DFT results

O2 on the hfac-covered Ir(211) surface (1.6 hfac nm⁻²), 1.82 nm² cell, hfac: hexafluoroacetylacetonate by rev-vdW-DF2 => shortest bond from adsorbate O to surface Ir 1.92 Å, O-O bond length within the adsorbate 1.45 Å